DFT results

At the r2SCAN level, Te substituting for P (site 2 of 6) in Ga2B2P3Sb (P1) (1 in 12) shows a lattice constant a of 3.723 Å, a lattice constant b of 8.300 Å, a lattice constant c of 9.651 Å, a mean distance from the doped site to its nearest neighbour of 2.292 Å and a change in volume per atom of 2.768 %.

At the PBEsol level, a Si-on-As substitution (site 1 of 2) in dicobalt arsenide (P6̄2m, No. 189) (1-in-9 replacement) shows a lattice constant a of 5.890 Å, a lattice constant c of 3.461 Å, a mean distance from the doped site to its 9 nearest neighbours of 2.288 Å and a change in volume per atom of -0.731 %.